Computed values

Task: estimate the BEEF-vdW result for a two-dimensional (2D) nanosheet of V2Te3 (C2/m) (2 layers).
Answer: workfunction 4.81 eV

Task: estimate the r2SCAN result for a neutral As vacancy in Al4P2AsSb (Amm2) (32-atom cell).
Answer: average outward relaxation of the first-neighbor shell around the defect -0.112 Å and maximum atomic displacement in the host lattice 0.311 Å

Task: estimate the LDA result for the (110) surface of TiRhAs (F-43m) (10.3 Å film).
Answer: workfunction 4.41 eV

Task: estimate the LAK result for a Cl-for-O substitution in BaCu2O4 (I41/a) (1 in 16) (remark: doubtful: it includes the strain energy of another functional's geometry).
Answer: energy of substitution 0.89 eV

Q: What does PET-OMat-S (machine-learned potential) give for the (010) surface of La2NiAu2 (C2/m) (4.0 Å film)?
A: The specific surface energy is 0.88 J/m2.

Task: estimate the r2SCAN result for a Fe-for-Co substitution in CoIrF6 (R-3) (1 in 4).
Answer: lattice parameter a 4.992 Å, lattice parameter c 13.65 Å, average nearest-neighbor distance at the 6-coordinate dopant site 1.947 Å and lattice volume change on a per-atom basis 0.273 %

Q: What does HSE06+D3(BJ) give for a Se-for-S substitution (site 2 of 8) in ZrTi2SnS8 (P3m1) (1 in 24)?
A: The calculated maximum gap around the Fermi energy is 1.101 eV and the calculated energy gap between occupied and unoccupied states is 1.101 eV.

Task: estimate the BEEF-vdW result for InGa2As3 (C2221) (remark: doubtful: it includes the strain energy of another functional's geometry).
Answer: formation enthalpy -0.28 eV atom⁻¹